Computed values

Ta4CrMo5C4N6 (Cm), middle pair; r2SCAN meta-GGA; shortest distance between the two Cr atoms 4.049 Å
orthorhombic Mg<sub>5</sub>CrSi<sub>6</sub>O<sub>18</sub> (Ima2), long dopant–dopant distance; HSE06 hybrid DFT; shortest distance between the two Cr atoms 4.766 Å